Calculated properties

ZrWAg2S4 (space group P3m1), at 1 gigapascals by vdW-DF => V/N 20 Å^3/atom
Hf3CN2 (space group P21/m), under biaxial strain of -2% in the (001) plane by r²SCAN => lattice constant a 5.471 angstrom, b lattice parameter 3.157 angstrom, c-axis lattice parameter 7.990 angstrom, crystal density 13.85 g/cm^3, nearest-neighbor distance averaged over all atoms 2.236 angstrom, shortest C–neighbor distance in the first coordination shell 2.226 angstrom
NbRh (space group Pmma), +4.5% shear deformation between [010] and [100] by r²SCAN => average DOS within approximately ±0.2 eV of the Fermi level 0.939 states/eV per atom, Fermi-surface average of vF 4.157 10⁵ m/s, strain energy Es 5.503 meV/atom, τ_shear 2.552 GPa
TaMo2SnSe3S5 (space group P3m1) by PBE => average DOS within approximately ±0.4 eV of the Fermi level 0.329 states/eV per atom